Computed values

Crystal  Space group  Functional  Electron-phonon coupling λ
LuThNH3  P3m1  linear response in r2SCAN  1.85
CoCu2Be2  I4/mmm  linear response in PBEsol  0.17
Sc2MoC2N  P63/mmc  linear response in PBEsol  1.77
AcPd  Cmcm  linear response in PBEsol  0.34